Calculated properties

At the r²SCAN level, an O vacancy holding one H (charge 0; as H on metal; the missing O was bonded to 1 In and 2 Ga; nearest metals Ga at 1.7 Å, In at 2.3 Å, Ga at 2.5 Å, Ga at 3.5 Å and Zn at 3.6 Å) in low-density a-InGaZnO₄ model with ρ = 5.53 g·cm⁻³ (remark: not checked against measurements; a learned potential made the glass; it may ionize in a larger cell; this form is never the stable one in HSE06) shows a standard deviation σ of the entire In, Ga and H hyperfine pattern in ESR of 351.5 mT, a standard deviation of the full EPR spectrum due to In, Ga and H hyperfine splittings excluding the largest-contributing nucleus of 20.1 mT and a participation ratio P of the spin distribution (~170-atom cell, whole cell = 1) of 0.049.